K2ScRuO6 (Fm-3m) / PET-OMAD-S (machine-learned potential) (remark: without LO-TO splitting) / highest phonon wavenumber at q = 0 (without LO–TO splitting): 819 cm-1
Ru2BaS4O2 (C2) / MACE-MPA-0 (machine-learned potential) (remark: doubtful: it relaxed to a cell whose proportions differ from the given one's by over 8%; without LO-TO splitting) / highest phonon wavenumber at q = 0 (without LO–TO splitting): 464 cm-1
CdMgSeS (Pmm2), -0.75% biaxial strain parallel to (001) / PET-OMAD-S (machine-learned potential) (remark: without LO-TO splitting) / highest phonon wavenumber at q = 0 (without LO–TO splitting): 268 cm-1
Sc2Hf2BiSb (I4mm) / r2SCAN (remark: without LO-TO splitting) / highest phonon wavenumber at q = 0 (without LO–TO splitting): 212 cm-1
ZnLiN (R3m) / PET-OMat-S (machine-learned potential) (remark: without LO-TO splitting) / highest phonon wavenumber at q = 0 (without LO–TO splitting): 1943 cm-1
HfCd2O4 (C2/m), +2.25% biaxial strain parallel to (001), zero out-of-plane strain / HSE06 (remark: without LO-TO splitting) / highest phonon wavenumber at q = 0 (without LO–TO splitting): 674 cm-1
MgHg4SeTe4 (R3m) / N12 (remark: without LO-TO splitting) / highest phonon wavenumber at q = 0 (without LO–TO splitting): 239 cm-1
InRbO2 (R3m) / PBEsol (remark: without LO-TO splitting) / highest phonon wavenumber at q = 0 (without LO–TO splitting): 464 cm-1